HISS run on tetragonal Sc5Bi4Se(001) surface (space group I4/mmm), 14.6 Å thick finished: calculated energy gap = 0.00 eV
BEEF-vdW run on hexagonal Zn3Se2Te(10-10) surface (space group P6_3mc), 10.6 Å thick finished: electron affinity χ = 4.12 eV
DFT-PBEsol run on monoclinic La3Rh2In3 (space group C2/m) (remark: without LO-TO splitting) finished: highest Γ-point phonon frequency = 204 1/cm
DD-r²SCANH run on trigonal ordered Ba0.5Sr0.5Al2O4 (space group P-31m), neutral Al vacancy, 42-atom supercell (remark: doubtful) finished: calculated widest band gap in the vicinity of the Fermi level = 2.976 eV
SCAN+rVV10 run on orthorhombic In4Al3As4Sb3 (space group Imm2), neutral Sb on the As site (site 1 of 4), 28-atom supercell finished: calculated widest band gap in the vicinity of the Fermi level = 0.331 eV, calculated E_gap (HOMO-LUMO) = 0.331 eV
PBE0-1/3 run on monoclinic AgNCO (space group P2_1/m), As replacing C, substituted fraction x = 1/8 (remark: doubtful) finished: calculated widest band gap in the vicinity of the Fermi level = 2.908 eV
DFT-HSE06 run on rhombohedral SrAuO2 (space group R-3m) finished: DOS near EF (about ±0.4 eV) = 1.069 states/eV per atom
DFT-HSE06 run on trigonal SrBeAsH(11-20) surface (space group P3m1), 4.0 Å thick finished: calculated min. direct gap = 2.566 eV
DFT-r2SCAN run on trigonal ordered Zr0.5Ti0.5Mn2(10-10) surface (space group P-3m1), 12.4 Å thick finished: calculated energy gap = 0.00 eV
GAM run on Zr6AuAg (space group I4/mmm) finished: DOS near EF (about ±0.2 eV) = 0.882 states/eV per atom
vdW-DF3-opt2 run on monoclinic Ba4PtPdBr2 (space group P2/m), neutral interstitial Br, 32-atom supercell, elemental reference states (remark: doubtful: it includes the strain energy of another functional's geometry) finished: defect formation enthalpy ΔHf = -2.34 eV
DFT-r2SCAN run on tetragonal LaIrSiN (space group P4/nmm), C replacing N, substituted fraction x = 1/8 finished: substitution energy E_sub = 2.39 eV
r²SCAN+D3(BJ) run on TaMo3SSe7 (space group P3m1), neutral Mo vacancy (site 2 of 3), 36-atom cell finished: avg. 1NN radial relaxation around the defect (+ outward, − inward) = 0.033 Å, largest atomic shift in the host crystal = 0.070 Å
DFT-PBEsol run on BaPb4Te2S3 (space group Imm2) finished: electron effective mass = 0.21 mₑ
DFT-r2SCAN run on Cd3ZnSe4 (space group P-43m), neutral Zn interstitial, 32-atom cell finished: calculated widest band gap in the vicinity of the Fermi level = 0.853 eV, calculated E_gap (HOMO-LUMO) = 0.853 eV
DFT-r2SCAN run on rhombohedral RuCo2Ni(11-20) surface (space group R3m), 6.3 Å thick finished: DOS near EF (about ±0.2 eV) = 1.018 states/eV per atom, spin polarization near EF = -32.84 %, largest single-site spin moment (m_max) = 2.124 Bohr magnetons
DFT-r2SCAN run on triclinic Mg19Sn2In3 (space group P1), dopants on nearby sites finished: minimum Sn–Sn separation = 3.339 Å
DFT-HSE06 run on PdCu3, slab model of the (100) surface, slab thickness of about 7 Å finished: calculated energy gap = 0.00 eV
DFT-r2SCAN run on rhombohedral MgTe (space group R3m), Cl replacing Te (site 3 of 3), substituted fraction x = 1/12 finished: lattice parameter a = 4.566 Å, c = 33.34 Å, average distance from the dopant site to its 4 nearest neighbors = 2.694 Å, per-atom volume change ΔV/V0 = -1.089 %
DFT-PBEsol run on Ni4ZnO5, slab model of the (001) surface, approx. thickness: 7 Å, orientation: {110} (parent cubic basis), substitution: Mn for outermost Ni finished: net spin moment = 1.36 Bohr magnetons per atom
DSH run on orthorhombic ordered BaSe0.25Te0.75 (space group Cmmm) finished: calculated widest band gap in the vicinity of the Fermi level = 2.955 eV, calculated E_gap (HOMO-LUMO) = 2.955 eV
HSE12 run on tetragonal V2Pt(001) surface (space group I4/mmm), 11.8 Å thick finished: work function φ = 4.65 eV
HISS run on tetragonal YZnNiGe2 (space group I-4m2) finished: DOS near EF (about ±0.2 eV) = 0.171 states/eV per atom
SG4 run on tetragonal SrCuSF(100) surface (space group P4/nmm), 13.6 Å thick finished: E_vac − E_VBM = 3.66 eV